DFT results

At the r²SCAN+D3(BJ) level, Ag2InGaO4 (No. 166) (1/1 superlattice) shows a ΔH_f of -1.30 eV per atom.
At the hybrid DFT (HSE06) level, ZrAg5 (No. 189) shows a ΔH_f of 0.03 eV per atom.
At the DFT-PBEsol level, Ta2FeCoPd4 (No. 65) shows a ΔH_f of -0.31 eV per atom.
At the DFT-PBEsol level, CsPbSbBr6 (P312) shows a ΔH_f of -1.13 eV per atom.
At the PET-OMat-S (machine-learned potential) level, Zr3Rh2NiGa3 (No. 189) shows a ΔH_f of -0.77 eV per atom.
According to optB88-vdW, HfPtGa (P63/mmc) has a ΔH_f of -0.88 eV per atom.
At the MACE-MPA-0 (machine-learned potential) level, Ag2NiSi (No. 194) shows a ΔH_f of 0.02 eV per atom.
According to MACE-MPA-0 (machine-learned potential), W3Cr5 (No. 123) has a ΔH_f of 0.07 eV per atom.